{"formula": "Si0.90625Sn0.09375/Si0.5Ge0.5 on Si0.25Ge0.75(001)", "xc": "HSE06 + spin-orbit coupling", "remark": "the electron barrier from the first layer into the second missed its lab check", "electron barrier from the first layer into the second [eV]": 0.216, "hole barrier from the first layer into the second [eV]": -0.193, "calculated first layer's gap [eV]": 0.804}